First-principles data

Compound & Space group & System & Functional & Remark & Result \\
\hline
a shorted capacitor of tetragonal (P42/nmc) HfO2 (100) between Mo(110) electrodes & - & 8 cation planes thick, clamped to the polar phase's lattice, pseudocubic indices, fourfold axis in the plane along the polar phase's long axis, bcc Mo strained to fit the film, abrupt single-domain model, planes counted from an interface, mean of both sides & r2SCAN+rVV10 & not checked against measurements & average cation Bader charge in cation layer 1 2.36 e; average cation Bader charge in cation layer 2 2.65 e; average cation Bader charge in cation layer 3 2.66 e; average cation Bader charge in cation layer 4 2.66 e \\
amorphous oxide of In and Zn in the atomic ratio 1:5 & - & Zn atom (neighbours O at 1.95, 1.99 and 2.01 Å; H at 1.63 Å; nearest metal Zn at 2.81 Å; 1.63 Å from the defect) at an O vacancy holding one H (charge -1; as H on metal; the missing O was bonded to 4 Zn; nearest metals Zn at 1.8 Å, Zn at 1.9 Å, Zn at 2.2 Å, Zn at 2.8 Å and Zn at 3.4 Å) & LAK ΔSCF on r2SCAN geometries & not checked against measurements; a learned potential made the glass; it may ionize in a larger cell; metals trap two of the electrons, and in HSE06 such forms are almost never as stable as charge +1; without the cell's charged background, about 0.2 eV higher per unit of positive charge & Zn 2p BE shift vs. mean Zn BE of the defect-free film -0.13 eV \\
amorphous In-Ga-Zn oxide (In:Ga:Zn = 2:1:2) & - & O atom (bonded to 2 In, 1 Ga and 1 Zn; 2.85 Å from the defect) at an O vacancy holding one H (charge +1; as H on metal; the missing O was bonded to 2 Ga and 1 Zn; nearest metals Ga at 1.8 Å, Zn at 2.1 Å, Ga at 2.3 Å, Zn at 2.9 Å and In at 3.2 Å) & LAK on r2SCAN geometries & such values missed their lab check; a learned potential made the glass & ¹⁷O quadrupole coupling C_Q (eQV_zz/h) 3.23 MHz \\
borophosphosilicate glass (Si28B6P4O75, B:P:Si = 3:2:14) & - & reaction B-O + HF → B-F + H-O of one molecule with one B-O bond, at one 1.36 Å bond picked as typical, with the attacked B bonded to 3 O, and the leaving O to 1 B and 1 Si at an angle of 124° to the bond & r2SCAN+rVV10 & this method missed its lab check on reaction energies; the glass is a bond-switching model; the attacked bond doesn't fully break & overall reaction energy from the free gas molecule and guest-free glass to the product (negative if downhill) -0.31 eV \\
freestanding (001)-oriented ZrO2 thin film 8 cation layers thick, cut from the ferroelectric orthorhombic Pca2_1 phase & - & polar axis c, in-plane lattice relaxed, with areas as cut, bare, faces named by its polarization as cut & LDA on r2SCAN+rVV10 geometries & not checked against measurements; the film left that phase as it relaxed, and what it became depends on the search & slab energy in excess of the bulk crystal divided by the total area of both surfaces 1.473 J/m^2; energy above the bulk monoclinic (P21/c) polymorph 346.8 meV per cation; vacuum level offset ΔE_vac (positive polar face minus negative polar face) 0.00 eV \\
amorphous SiO2 with 4.1 OH per nm² & - & band of the antisymmetric C-H stretch of CH3 bonded to Si (4 modes per cell) at the reacting site after the step O-H* + SiMe3(NMe2) → O-SiMe2(NMe2)* + CH4, 1.5 nm² cell & rev-vdW-DF2 & not checked against measurements; one small patch, and a learned potential made the glass; the product may have lower forms & infrared intensity per cell for polarization perpendicular to the surface 3.9 km/mol \\
Co6/Cu(111) & - & lowest form found, unreacted with the surface & RPBE & the same calculation in r2SCAN+rVV10 missed its lab check & binding energy per atom relative to isolated adatoms (positive = bound) 0.78 eV; E_(N−1) + E_1 − E_N (adsorbed clusters and isolated adatom) 1.00 eV; formation energy per atom with respect to bulk metal 1.17 eV; per-atom atomisation energy of the adsorbed cluster into gas-phase atoms, leaving the clean slab 3.18 eV; reaction energy for dissociation into adsorbed fragments of 4 and 2 atoms 1.54 eV; reaction energy for dissociation into adsorbed fragments of 3 and 3 atoms 1.61 eV \\
reaction RuCp2* → Ru(cyclo[CCHCHCHCH])(Cp)* + H* on Ru/Si-terminated CsCl-type RuSi(110) & - & - & rev-vdW-DF2 & this method puts whole depositions too far uphill & reaction energy with each species adsorbed separately -0.98 eV \\
gas-phase reaction Ti(NMe2)3(OMe) → TiH(NMe2)3 + HCHO & - & - & transition-state theory on CCSD(T)//PBE0-D3(BJ) & not checked against measurements; the saddle lies below the separated products & log10 k_uni (s⁻¹) in the high-pressure limit at 200 °C -15.1; log10 k_uni (s⁻¹) in the high-pressure limit at 300 °C -10.3; log10 k_uni (s⁻¹) in the high-pressure limit at 400 °C -6.8 \\
gas-phase dissociation InMe(CF3)⁻ → In(CF3)⁻ + CH3 & - & - & ωB97M-V//ωB97X-D3(BJ) & not checked against measurements & ΔE_diss(0 K) 2.30 eV \\
vacancy-compensated antipolar Pbca-ZrO2 (6.25 cation% Y, 3.12 cation% Ce, 1.56% of O sites vacant) & - & stress-free, one quasi-random Zr29Y2CeO63 cell & r2SCAN+rVV10 & - & effective CN of Y 6.7; average bond length l_av of Y 2.280 Å; effective CN of Zr 6.7; average bond length l_av of Zr 2.146 Å; effective CN of Ce 6.8; average bond length l_av of Ce 2.285 Å \\
Mo3B2 & P4/mbm & - & DFT-HSE06 & not checked against measurements & S_F, summed over both spins 34.6 Å⁻²; ⟨v_F⟩ 7.05 ×10⁵ m/s; electronic density of states at the Fermi energy, N(E_F) 0.388 states/(eV atom) \\
β-Si3N4 & P63/m & C on Si's site, charge +1, spin 1/2, about Cs symmetry, nucleus: N with 3 Si at 1.73 Å, 2.8 Å from the atom with the most spin, mean of 2 alike & r2SCAN on HSE06 geometries & in a test radical the isotropic part was over 25% off the all-electron value & ¹⁴N isotropic hyperfine coupling constant 1.42 MHz; nitrogen-14 anisotropic hyperfine parameter (A∥ − a)/2 1.22 MHz \\
O adsorbed on clean Ge(100)-p(2×2) with tilted dimers, 9.4 atoms/nm² & - & reaction 1/2 O2(g) → O(surface), 1.28 nm² cell & r2SCAN+rVV10 & this method missed its lab check on metals; a rebuilt layer, which a real surface needn't reach & average reaction energy from zero to this coverage -2.81 eV; incremental reaction energy, averaged from 6.2 per nm² up to this coverage -2.91 eV \\
gas-phase encounter complex of Si(OCH3)3(CH2CH2CH3) and HOSiH2OSiH2OH leading to Si(OCH3)2(CH2CH2CH3)(OSiH2OSiH2OH) and CH3OH & - & singlet; path: proton relay through the neighboring OH; second reactant: a molecular model of a pair of neighbouring silanols; surface modeled: silica & ωB97X-D3(BJ) & - & Si–O distance (bond broken in the reaction) 1.66 Å; Si-O Mayer bond order (bond broken by the reaction) 1.06; H-O distance (shorter bond that the reaction breaks) 0.97 Å; H-O Mayer bond order (shorter bond that the reaction breaks) 0.92; H-O distance (longer bond that the reaction breaks) 0.98 Å; H-O Mayer bond order (longer bond that the reaction breaks) 0.91 \\
the gas-phase reaction PCl2(OtBu) → PCl2 + OtBu & - & - & a collision-limit estimate on PBE0-D3(BJ) & not checked against measurements & log10 of an upper bound on the high-pressure rate constant in s⁻¹ at 200 °C -17.7; log10 of an upper bound on the high-pressure rate constant in s⁻¹ at 300 °C -11.2; log10 of an upper bound on the high-pressure rate constant in s⁻¹ at 400 °C -6.6 \\
cristobalite-like GeSe2 & I-42d & H on Se's site & r2SCAN+rVV10 with HSE06 band edges & this method missed its lab check on levels & ZPL energy for electron capture by the 0 charge state 1.38 eV; E_rel (e⁻ capture at q = 0) 0.50 eV; ⟨ħω⟩ (e⁻ capture, initial q = 0) 20 meV; lower-bound Huang-Rhys factor for capture of an electron by the defect with charge 0 25.6; classical CC-diagram barrier to nonradiative electron trapping by a defect of charge 0 0.38 eV; emission FWHM at 300 K for electron capture in charge state 0 0.39 eV \\
InGaZnO4 & P2/m & Li on Zn's site next to Sn on In's site, Ga and Zn ordered in rows, charge 0, on the In site with 6 O at 2.17 to 2.23 Å, atom: Li with 5 O at 1.96 to 2.42 Å, part of the defect & PBEsol ΔSCF on r2SCAN geometries & such values missed their lab check, which had only other elements & Li 1s core-level binding energy shift relative to substitutional Li on the Zn site in charge state -1 0.33 eV \\
amorphous phase of In-Ga-Zn-O with 3:1:2 cation stoichiometry & - & O atom (bonded to 1 In, 1 Ga and 1 Zn; 3.66 Å from the defect) at interstitial H (charge -1; as a hydroxyl; nearest metals Zn at 2.5 Å, Ga at 2.9 Å, In at 2.9 Å, Ga at 2.9 Å and In at 3.0 Å) & DFT-r2SCAN & such values missed their lab check; a learned potential made the glass; it may ionize in a larger cell; metals trap two of the electrons, and in HSE06 such forms are almost never as stable as charge +1 & ¹⁷O quadrupole coupling C_Q (eQV_zz/h) 5.58 MHz; EFG tensor asymmetry 0.30 \\
clean AlN(10-10) slab & - & Cl atom (in Cl3Si; bonded to Si; one of 2 alike) of reacted SiCl4 (split into Cl3Si (on Al and N) and Cl (on Al)), coverage 1.08 per nm² & r2SCAN+rVV10 & other products may be lower & d(Cl–Si) 2.03 Å; height z (z = 0 at the top heavy atom of the adsorbate-free surface) 3.0 Å \\
wurtzite-structure AlN with 33.3% of its cation sites occupied by Y & - & (0001) film at -3% biaxial strain, one quasi-random Al32Y16N48 cell, single domain & DFT (LDA) & the same calculation in r2SCAN+rVV10 missed its lab check & effective thin-film piezoelectric coefficient d33,f (substrate-clamped, along the surface normal) 5.36 pm/V \\
monoclinic hafnium dioxide & - & carbon replacing oxygen paired with carbon replacing oxygen, charge -1, spin 1/2, on the O site with 4 Hf at a mean 2.20 Å and the O site with 3 Hf at a mean 2.08 Å, about C1 symmetry, nucleus: Hf with 5 O at 2.03 to 2.21 Å and 2 C at 2.14 to 2.17 Å, 2.14 Å from the atom with the most spin & DD-PBE0 on HSE06 geometries & - & local spin population from Voronoi analysis 0.010 electrons \\
N2O on an initially clean TiO2(101) surface, anatase polymorph & - & coverage 0.86 per nm², intact & ωB97M-V//r2SCAN+rVV10 & - & adsorption energy E_ads (negative = exothermic) -0.48 eV \\
gas-phase reaction MnOBr⁻ → MnO⁻ + Br & - & - & ωB97M-V//ωB97X-D3(BJ) & not checked against measurements & ΔE_diss(0 K) 4.40 eV \\